Calculated properties

Within DFT (r2SCAN), Ca₂RhAu in P4/mmm is found to have a product of resistivity and electron mean free path along the least favourable axis of 23.4 ×10⁻¹⁶ Ω m².

Within DFT (r2SCAN), KAg₂F₄ in C2/c is found to have a spacing between the uppermost valence band and the next one of like spin of 0.00 eV.

Within r2SCAN+rVV10, C₁₅H₁₇NO₅S₂ in P2₁ is found to have a C 2p orbital occupancy per atom of 2.7, a VBM-referenced center of mass of the occupied C 2p partial DOS of -5.39 eV, a H 1s orbital occupancy per atom of 0.6, a VBM-referenced center of mass of the occupied H 1s partial DOS of -5.89 eV, an O 2p orbital occupancy per atom of 4.6 and a VBM-referenced center of mass of the occupied O 2p partial DOS of -3.76 eV.

Within r2SCAN+rVV10 shifted to the HSE06 gap, C₇H₅O₂I in P2₁ is found to have a refractive index at 589 nm nearly parallel to a* of 1.84, an index of refraction for b-polarized light (589 nm) of 2.19 and a refractive index at 589 nm at 9° to the c axis of 2.53.

Within r2SCAN shifted to the HSE06 gap, Ti₂VTe₄ in Cm is found to have a refractive index at 589 nm at 56° to the c axis of 2.96, an index of refraction at 589 nm along a principal axis tilted 35° from b of 2.99 and a real part of the refractive index at 589 nm with the electric field 45° off the a axis of 3.27.

SrIrPtAl₅ in Imm2 was studied in DFT (r2SCAN), where its volume-specific absorption cross-section σ_abs/V of a small sphere in H₂O (400–700 nm) equals 22 μm²/μm³ and its volume-specific absorption cross-section σ_abs/V of a small sphere in H₂O (700–1350 nm) equals 5.1 μm²/μm³.

Within DFT (r2SCAN), Sr2CaMoO6 in Fm-3m is found to have a band-gap shift per unit pressure of 11.5 meV/GPa, a computed volume deformation potential of the band gap a_V of -1.47 eV, a computed hydrostatic deformation potential of the lowest direct gap (dE/d ln V) of -1.59 eV and a bulk modulus under hydrostatic loading of 128 GPa.

Mg15Ag in P-6m2 was studied in DFT (r2SCAN), where its ε″ (interband, 3 eV) equals 2.5 and its ε″ (interband, 5 eV) equals 0.49.

La₂Ru₅Ga₉ in I4/mmm was studied in DFT (r2SCAN), where its La 5d orbital occupancy per atom equals 2.4, its barycentre of the filled part of the La 5d band referenced to the Fermi energy equals -2.92 eV, its La 4f orbital occupancy per atom equals 0.2, its barycentre of the filled part of the La 4f band referenced to the Fermi energy equals -1.75 eV, its Ru 4d orbital occupancy per atom equals 7.4 and its barycentre of the filled part of the Ru 4d band referenced to the Fermi energy equals -2.33 eV.

Within r2SCAN+rVV10, Na₃In₃USe₈ in R3̄m is found to have a net magnetization of 0.00 μB per atom.

Within DFT (r2SCAN), VMn₃Ru₄ in Pmmm is found to have a nearest-neighbour V–Ru distance of 2.53 Å and a nearest-neighbour Mn–Ru distance of 2.58 Å.

Within DFT (r2SCAN), Ti₂Nb₃Zn₂ in C2/m is found to have a G-modulus of 44.0 GPa, a Young modulus of 119 GPa, a Poisson's ratio of 0.35, a mass density of 7.19 g cm⁻³, a bulk modulus under hydrostatic loading of 132 GPa and a universal anisotropy index A^U of 0.11.

Na2Mn2CrO6 in C2 was studied in r2SCAN+U, where its θ_CW equals 23 K.

Within DFT (r2SCAN), FeCoAl₁₂ in Amm2 is found to have a mean Bader charge on iron atoms of -4.74 e, a mean Bader charge on cobalt atoms of -4.52 e and a mean Bader charge on aluminum atoms of 0.77 e.

ZrRhPd2 in P4/mmm was studied in DFT (r2SCAN), where its DOS at E_F equals 0.71 per eV per atom.

AgCu₃S₃ in R3̄ was studied in DFT (r2SCAN), where its unscreened plasma frequency equals 2.71 eV, its RMS Fermi velocity equals 2.55 ×10⁵ m/s, its ρ_0λ product equals 19.3 ×10⁻¹⁶ Ω m², its ω_p,min equals 2.11 eV, its max. plasma freq. equals 2.96 eV and its ρλ product along the best axis equals 17.0 ×10⁻¹⁶ Ω m².